First-principles data

C49 HfSi2 [Cmcm] | r2SCAN+D4, with independent particles | film extinction coefficient at 365 nm 2.82 | Re(ñ) of the film at 365 nm 3.43